With hybrid DFT (HSE06), we obtain for an interstitial H defect in the near-interface region of a SiO2/4H-SiC(1-100) stack (5.6 Å into the amorphous SiO2 from interface 2, bonded to 1 O at charge +1, bonded to 1 O at charge -1) (remark: one site in one model; a metastable level; the H stays a proton, with its electrons on the stack's own atoms; this method missed its lab check) a transition level above valence band of 4H-SiC (+1/0) of 2.78 eV, a transition level below conduction band of 4H-SiC (+1/0) of 0.35 eV, a transition level above valence band of amorphous SiO2 (+1/0) of 5.13 eV and a transition level below conduction band of amorphous SiO2 (+1/0) of 2.35 eV.